Calculated properties

PET-OMAD-S (machine-learned potential) predicts that monoclinic Ti2WHfSi4 in #6 has a lowest optical phonon at the zone centre (negative if imaginary) of 123.4 cm⁻¹.
CHGNet 0.3.0+D3(BJ) (machine-learned potential) gives monoclinic CrF2 in #14 ((100) plane strained biaxially by +1.2%) a lowest optical phonon at the zone centre (negative if imaginary) of 53.46 cm⁻¹.
MACE-MPA-0 (machine-learned potential) gives orthorhombic MoHf in #65 a lowest optical phonon at the zone centre (negative if imaginary) of 114.4 cm⁻¹.
r²SCAN+rVV10 gives monoclinic PdSeS in #14 (uniaxial strain ∥ [001]: -1%) a lowest optical phonon at the zone centre (negative if imaginary) of 26.62 cm⁻¹.
Stillinger-Weber (force field) gives trigonal ZnHgCdS3 in #156 ((0001) plane strained biaxially by -1%) a lowest optical phonon at the zone centre (negative if imaginary) of 55.44 cm⁻¹.
PBE predicts that fluorite-type CoSi2 in #225 has a lowest optical phonon at the zone centre (negative if imaginary) of 325.1 cm⁻¹.
PBE+D3(BJ) predicts that rhombohedral HfNCl in #166 ((0001) plane strained biaxially by +1.6%) has a lowest optical phonon at the zone centre (negative if imaginary) of 106.6 cm⁻¹ and a mean electronic relative permittivity of 5.125.
PBE predicts that tetragonal Mo2Ta in #139 has a lowest optical phonon at the zone centre (negative if imaginary) of 161.9 cm⁻¹.
PET-OMat-S (machine-learned potential) gives hexagonal RuMo in #187 (pressure: 7.5 GPa) a lowest optical phonon at the zone centre (negative if imaginary) of 133.6 cm⁻¹.
PBEsol gives orthorhombic LiC in #71 ((001) plane strained biaxially by +1.2%) a lowest optical phonon at the zone centre (negative if imaginary) of 295.6 cm⁻¹, a mean electronic relative permittivity of 3.401 and a long-wavelength refractive index (mean over directions) of 1.844.
PET-MAD-S 1.6 (machine-learned potential) predicts that monoclinic Ga5PAs3Sb in #8 has a lowest optical phonon at the zone centre (negative if imaginary) of 63.18 cm⁻¹.
MACE-MPA-0 (machine-learned potential) gives cubic CoRu7 in #229 a lowest optical phonon at the zone centre (negative if imaginary) of -223.9 cm⁻¹.
PBE gives rocksalt SrTe in #225 ((001) plane strained biaxially by +0.8%) a lowest optical phonon at the zone centre (negative if imaginary) of 101.7 cm⁻¹.
PBEsol predicts that trigonal MoHfN2 in #164 has a lowest optical phonon at the zone centre (negative if imaginary) of 157.2 cm⁻¹.
PBEsol gives cubic InN in #216 ((001) biaxial strain, ε∥ = -2.4%, ε⊥ = 0) a lowest optical phonon at the zone centre (negative if imaginary) of 487.7 cm⁻¹.
PBEsol predicts that cubic CuNi2Ti in #225 has a lowest optical phonon at the zone centre (negative if imaginary) of 169.8 cm⁻¹.
PBEsol predicts that rocksalt AgCl ((110) biaxial strain, ε∥ = +3%, ε⊥ = 0) has a lowest optical phonon at the zone centre (negative if imaginary) of 73.26 cm⁻¹, a mean electronic relative permittivity of 5.268 and a long-wavelength refractive index (mean over directions) of 2.295. When unstrained AgCl (Fm-3m) is measured, the refractive index is 2 (infrared). When unstrained AgCl (NaCl type, Fm-3m) is measured, the electronic permittivity is 4.01.
MACE-MPA-0 (machine-learned potential) predicts that tetragonal ordered Sc0.5Al0.5N in #123 has a lowest optical phonon at the zone centre (negative if imaginary) of 120.6 cm⁻¹.
PET-OMat-S (machine-learned potential) gives tetragonal InAg in #123 ((001) biaxial strain, ε∥ = +3.6%, ε⊥ = 0) a lowest optical phonon at the zone centre (negative if imaginary) of 61.32 cm⁻¹.
PBE predicts that rutile FeF2 (under +1.12% shear between [110] and [001]) has a lowest optical phonon at the zone centre (negative if imaginary) of 81.75 cm⁻¹.
LDA gives trigonal GeBi2In2Se7 in #164 a lowest optical phonon at the zone centre (negative if imaginary) of -69.73 cm⁻¹.
revPBE gives InGaO3 in R3c (+1.6% biaxial strain in the (0001) plane) a lowest optical phonon at the zone centre (negative if imaginary) of 118.1 cm⁻¹.
PET-MAD-S 1.6+D3(BJ) (machine-learned potential) predicts that rhombohedral Zn3Mg2S4Se in #160 has a lowest optical phonon at the zone centre (negative if imaginary) of 39.47 cm⁻¹.
LDA gives tetragonal YTlTe2 in #140 a lowest optical phonon at the zone centre (negative if imaginary) of 24.32 cm⁻¹.